Calculated properties

Crystal & Case & Theory & Remark & A$_{iso}$(75As) of the atom with the highest spin population, q = 0 [MHz] \\
\hline
As on Ga's site with added H near the interface of Al2O3 on As-terminated In0.5Ga0.5As(001) & 8.3 Å beneath the top (001) surface of In$_{0.5}$Ga$_{0.5}$As, As-terminated, in contact with Al$_2$O$_3$, interface 1 & HSE06 hybrid DFT & one site in one model; this method missed its lab check & 203.5 \\